Calculated properties

Within r2SCAN, CaYNi4 [No. 166] is found to have a largest atomic moment of 0.12 μB, a magnetisation of 0.04 T and a size of the spin polarisation at Fermi level of 29 %.
Within r2SCAN+U, Zn15Ni13Mn2O30(OH)2 [No. 8] is found to have a largest atomic moment of 4.17 μB, a magnetisation of 0.00 T and a lead of parallel spins over the best other order of -7 meV per magnetic atom.
Mn5AlB6 [No. 47] was studied in r2SCAN, where its largest atomic moment equals 2.60 μB and its lead of parallel spins over the best other order equals -36 meV per magnetic atom.
SmCoGe2 [No. 63] was studied in r2SCAN (remark: 4f moments left out; the magnetic order is undecided), where its largest atomic moment equals 0.87 μB, its magnetisation equals 0.12 T, its size of the spin polarisation at Fermi level equals 7 % and its lead of parallel spins over the best other order equals 0.0 meV per magnetic atom.
Within HSE06, Cu3Mg5CoO9 [No. 2] is found to have a largest atomic moment of 2.60 μB, a magnetisation of 0.00 T and a lead of parallel spins over the best other order of -25 meV per magnetic atom.
Within r2SCAN+U, Mg3Fe8Cr(SO4)8F8 [No. 2] (remark: the magnetic order is undecided) is found to have a largest atomic moment of 3.51 μB, a magnetisation of 0.06 T and a lead of parallel spins over the best other order of -4.7 meV per magnetic atom.
GdYBi22As8Te24 [No. 1] was studied in r2SCAN+rVV10 (remark: the magnetic order is undecided), where its largest atomic moment equals 7.02 μB, its magnetisation equals 0.04 T and its lead of parallel spins over the best other order equals -1 meV per magnetic atom.
Within r2SCAN, ZrFeP [No. 189] is found to have a largest atomic moment of 2.15 μB, a magnetisation of 0.00 T, a size of the spin polarisation at Fermi level of 0.00 % and a lead of parallel spins over the best other order of -88 meV per magnetic atom.
Within HSE06, SrLa23V7O44(CO4) [No. 6] (remark: the magnetic order is undecided) is found to have a largest atomic moment of 1.44 μB, a magnetisation of 0.13 T and a lead of parallel spins over the best other order of 0.0 meV per magnetic atom.
Within r2SCAN, MnAu3Sn4 [No. 186] (remark: the magnetic order is undecided) is found to have a largest atomic moment of 4.31 μB, a magnetisation of 0.00 T, a size of the spin polarisation at Fermi level of 0.00 % and a lead of parallel spins over the best other order of -2 meV per magnetic atom.
Within r2SCAN, Ta2TeSe3 [No. 194] is found to have a largest atomic moment of 0.29 μB, a magnetisation of 0.00 T, a size of the spin polarisation at Fermi level of 0.00 % and a lead of parallel spins over the best other order of -10 meV per magnetic atom.
Within r2SCAN, BaV4C4 [Cmmm] is found to have a largest atomic moment of 0.43 μB, a magnetisation of 0.00 T, a size of the spin polarisation at Fermi level of 0.00 % and a lead of parallel spins over the best other order of -32.9 meV per magnetic atom.
Within r2SCAN, SrRu2O4 [No. 11] (remark: the magnetic order is undecided) is found to have a largest atomic moment of 0.76 μB, a magnetisation of 0.26 T, a size of the spin polarisation at Fermi level of 100 % and a lead of parallel spins over the best other order of 1 meV per magnetic atom.
Mn5GeSi2 [No. 63] was studied in r2SCAN, where its largest atomic moment equals 3.36 μB, its magnetisation equals 1.60 T, its size of the spin polarisation at Fermi level equals 6 % and its lead of parallel spins over the best other order equals 25 meV per magnetic atom.
Within r2SCAN, UNTe [P4/nmm] (remark: the magnetic order is undecided) is found to have a largest atomic moment of 1.13 μB, a magnetisation of 0.18 T, a size of the spin polarisation at Fermi level of 98 % and a lead of parallel spins over the best other order of 3 meV per magnetic atom.
Ti9Si5Te2 [No. 132] was studied in r2SCAN, where its largest atomic moment equals 0.34 μB, its magnetisation equals 0.00 T, its size of the spin polarisation at Fermi level equals 0.00 % and its lead of parallel spins over the best other order equals -10 meV per magnetic atom.